Computed values

Compound, Case, Functional, Remark, Result
amorphous In-Ga oxide (In:Ga = 2:1), "O atom (bonded to 2 In and 1 Ga; 2.79 Å from the defect) at an O vacancy holding one H (charge +1; as H on metal; the missing O was bonded to 4 In; nearest metals In at 2.1 Å, In at 2.1 Å, In at 2.4 Å, In at 2.5 Å and Ga at 3.4 Å)", HSE06 on r2SCAN geometries, such values missed their lab check; a learned potential made the glass, ¹⁷O quadrupole coupling C_Q (eQV_zz/h) 5.10 MHz
amorphous In-Ga-Zn oxide (In:Ga:Zn = 5:1:6), "O atom (bonded to 3 In and 1 Zn; 2.98 Å from the defect) at an O vacancy (charge 0; the missing O was bonded to 3 In and 1 Zn; nearest metals Zn at 1.6 Å, In at 2.1 Å, In at 2.3 Å, In at 2.8 Å and In at 2.9 Å)", HSE06 on r2SCAN geometries, such values missed their lab check; a learned potential made the glass, ¹⁷O quadrupole coupling C_Q (eQV_zz/h) -2.48 MHz
a-In-Ga-O (cation ratio In:Ga = 1:1), "O atom (bonded to 1 In and 2 Ga; 3.26 Å from the defect) at an O vacancy (charge 0; the missing O was bonded to 3 In and 1 Ga; nearest metals In at 1.7 Å, In at 2.0 Å, In at 2.4 Å, Ga at 2.4 Å and Ga at 3.4 Å)", LAK on r2SCAN geometries, such values missed their lab check; a learned potential made the glass, ¹⁷O quadrupole coupling C_Q (eQV_zz/h) 3.24 MHz
a-Ga-Zn-O (cation ratio Ga:Zn = 5:1), "O atom (bonded to 3 Ga; 3.68 Å from the defect) at interstitial H (charge -1; as a hydroxyl; nearest metals Ga at 2.3 Å, Ga at 2.4 Å, Ga at 2.6 Å, Ga at 2.7 Å and Zn at 3.1 Å)", LAK on r2SCAN geometries, such values missed their lab check; a learned potential made the glass; metals trap two of the electrons, ¹⁷O quadrupole coupling C_Q (eQV_zz/h) 5.35 MHz
amorphous In-Ga-Zn oxide (In:Ga:Zn = 3:1:1), "O atom (bonded to 2 In and 2 Ga at 1.85 to 2.45 Å), defect-free, quenched sample 5", HSE06 on r2SCAN geometries, "such values missed their lab check; a learned potential made the glass; the sign means little, as η is near 1", ¹⁷O quadrupole coupling C_Q (eQV_zz/h) -3.04 MHz
a-Ga-Zn-O (cation ratio Ga:Zn = 2:1), "O atom (of a hydroxyl; neighbours Ga at 1.88 Å (which has 4 O), Ga at 1.93 Å (5 O); H at 0.973 Å; 0.97 Å from the defect) at interstitial H (charge +1; as a hydroxyl; nearest metals Ga at 2.5 Å, Ga at 2.6 Å, Ga at 2.7 Å, Zn at 2.9 Å and Ga at 2.9 Å)", HSE06 on r2SCAN geometries, "such values missed their lab check; a learned potential made the glass; includes a lasting rearrangement of the glass; the sign means little, as η is near 1", ¹⁷O quadrupole coupling C_Q (eQV_zz/h) 7.53 MHz; η (EFG) 0.80
a-In-Ga-O (cation ratio In:Ga = 1:5), "O atom (bonded to 3 Ga; 3.83 Å from the defect) at an O vacancy (charge +2; the missing O was bonded to 1 In and 2 Ga; nearest metals Ga at 1.9 Å, In at 2.2 Å, Ga at 2.3 Å, Ga at 3.2 Å and Ga at 3.3 Å)", LAK on r2SCAN geometries, such values missed their lab check; a learned potential made the glass, ¹⁷O quadrupole coupling C_Q (eQV_zz/h) 6.25 MHz
a-In-Zn-O (cation ratio In:Zn = 1:1), "O atom (bonded to 2 In and 2 Zn; 2.89 Å from the defect) at an O vacancy (charge 0; the missing O was bonded to 1 In and 2 Zn; nearest metals Zn at 1.4 Å, Zn at 1.7 Å, In at 1.9 Å, Zn at 3.4 Å and Zn at 3.5 Å)", LAK on r2SCAN geometries, "such values missed their lab check; a learned potential made the glass; the sign means little, as η is near 1", ¹⁷O quadrupole coupling C_Q (eQV_zz/h) 1.02 MHz